Calculated properties

zirconium diselenide, two-dimensional crystal by GFN1-xTB (tight binding) → lowest optical phonon frequency at Γ (imaginary shown as negative) 113.8 cm⁻¹
AlIn3P4 (space group P-43m) by r²SCAN → lowest optical phonon frequency at Γ (imaginary shown as negative) 70.11 cm⁻¹
V2Se8I (space group I422, No. 97) by PET-OMat-S (machine-learned potential) → lowest optical phonon frequency at Γ (imaginary shown as negative) 28.79 cm⁻¹
CrMoN2 (space group P3m1, No. 156) by PET-OMat-S (machine-learned potential) → lowest optical phonon frequency at Γ (imaginary shown as negative) 105.2 cm⁻¹
Hf2Au (space group I4/mmm, No. 139), (001) biaxial strain, ε = +4.5% by revPBE → lowest optical phonon frequency at Γ (imaginary shown as negative) 79.01 cm⁻¹
ReSeTe, two-dimensional crystal by GGA-PBE → lowest optical phonon frequency at Γ (imaginary shown as negative) 136.5 cm⁻¹
PbSrTi2O6 (space group Fm-3m, No. 225) by DFT-LDA → lowest optical phonon frequency at Γ (imaginary shown as negative) -89.61 cm⁻¹, average ε∞ 7.495, direction-averaged n(0) 2.738, linear birefringence (e-ray index minus o-ray index) 0.000 [experiment: Pb0.5Sr0.5TiO3 (alloy): refractive index = 2.27 (film, at 532 nm)]
hexagonal Na3Sb (space group P63/mmc), +1.6% biaxial strain in the (0001) plane, other dimensions held by RPBE → lowest optical phonon frequency at Γ (imaginary shown as negative) 37.51 cm⁻¹
ordered W0.5Mo0.5Pt (space group Pmm2, No. 25) by MACE-MPA-0 (machine-learned potential) → lowest optical phonon frequency at Γ (imaginary shown as negative) 81.27 cm⁻¹
α-gallium, (100) biaxial strain, ε = -1% by SevenNet-0 (machine-learned potential) (remark: doubtful: it relaxed to a cell whose proportions differ from the given one's by over 8%) → lowest optical phonon frequency at Γ (imaginary shown as negative) 58.14 cm⁻¹
ScInN2 (space group P4/nmm) by PET-MAD-S 1.6 (machine-learned potential) → lowest optical phonon frequency at Γ (imaginary shown as negative) 118.2 cm⁻¹
zirconium(IV) sulfide, two-dimensional crystal, ε_biax = +0.75% in plane by DFT-LDA → lowest optical phonon frequency at Γ (imaginary shown as negative) 160.3 cm⁻¹
Ga2AlBN4 (space group Cm, No. 8) by PET-OMAD-S (machine-learned potential) → lowest optical phonon frequency at Γ (imaginary shown as negative) 144.8 cm⁻¹
ordered AgCuSe0.5Te0.5 (space group P4mm, No. 99) by GGA-PBEsol → lowest optical phonon frequency at Γ (imaginary shown as negative) 30.72 cm⁻¹
cubic Laves phase lanthanum dialuminide, 6 GPa by PET-OMAD-S (machine-learned potential) → lowest optical phonon frequency at Γ (imaginary shown as negative) 93.27 cm⁻¹
ordered Ge0.5Si0.5O2 (space group Cmmm, No. 65), +1.12% shear, axes [001] and [100] by r²SCAN → lowest optical phonon frequency at Γ (imaginary shown as negative) 194.9 cm⁻¹